Task: estimate the r2SCAN result for TlNbV$_2$O$_8$ (space group P2$_1$/m).
Answer: density 4.85 g/cm³, energy above competing phases 47 meV/atom and cohesive energy 5.81 eV/atom

Task: estimate the r²SCAN+rVV10 result for La$_5$RhTe$_4$ (space group R-3m).
Answer: shear modulus 24 GPa and Young's modulus 64 GPa

Q: What does HSE06 give for trirutile Al$_2$TeO$_6$?
A: The calculated band gap is 4.29 eV.

Q: What does r²SCAN+rVV10 give for In$_2$Se$_2$S (space group R3m)?
A: The net moment is 0.00 μB/atom.

Q: What does r2SCAN give for Ba$_2$TaGaAs$_4$(101) (space group I-4) (remark: may be polar)?
A: The surface energy is 0.49 J/m2.

Task: estimate the HSE06 result for Li$_3$SrCaPN$_4$ (space group P2$_1$/m).
Answer: volume 11.6 Å³/atom

Q: What does r2SCAN give for Ta$_{11}$O$_2$ (space group P1)?
A: The density is 16.05 g/cm³, the energy above competing phases is 67 meV/atom, the cohesive energy is 7.78 eV/atom and the states at Fermi level is 0.60 per eV per atom.

Q: What does r2SCAN give for Ba3NTe (space group Cmcm)?
A: The shear modulus is 12 GPa and the Young's modulus is 31 GPa.